{"formula": "IrLa₃O₇", "sg": "No. 63", "xc": "r2SCAN shifted to the HSE06 gap", "refractive index at 589 nm (along a)": 2.53, "refractive index at 589 nm (along b)": 2.53, "refractive index at 589 nm (along c)": 3.28}
{"formula": "Sn₂CeNa₃S₆", "sg": "No. 12", "case": "119Sn Mössbauer parameters", "xc": "r²SCAN", "isomer shift against CaSnO3 or SnO2 (Sn) [mm/s]": 3.16, "quadrupole splitting (Sn) [mm/s]": -0.05, "field gradient Vzz (Sn) [×10²¹ V/m²]": 0.61, "field gradient's asymmetry (Sn)": 0.11}
{"formula": "Li₂HfO₆H₆", "sg": "No. 148", "xc": "r2SCAN+rVV10 shifted to the HSE06 gap", "refractive index at 589 nm (across c)": 1.68, "refractive index at 589 nm (along c)": 1.70}
{"formula": "KAlS4", "sg": "P-1", "xc": "r2SCAN + spin-orbit coupling", "r2SCAN gap with the coupling [eV]": 1.98}
{"formula": "YSe₃", "sg": "No. 5", "xc": "r2SCAN+rVV10", "nearest neighbours (Se–Se) [Å]": 2.33, "nearest neighbours (Y–Se) [Å]": 2.84}
{"formula": "LaCoF5", "sg": "C2/c", "xc": "r2SCAN+U", "hole mass (at 4° from a) [m_e]": 44}
{"formula": "Sr2CdAsP", "sg": "Cmc21", "xc": "r2SCAN + spin-orbit coupling", "valence split off energy [eV]": 0.13, "valence spin splitting [meV]": 0.00, "valence spin splitting coefficient α [eV Å]": 0.09, "conduction spin splitting [meV]": 0.00}
{"formula": "Mn₅Ti₆Si", "sg": "No. 59", "xc": "r²SCAN", "mean Bader basin volume (Ti) [Å³]": 10.3, "mean Bader basin volume (Mn) [Å³]": 16.6, "mean Bader basin volume (Si) [Å³]": 20.0}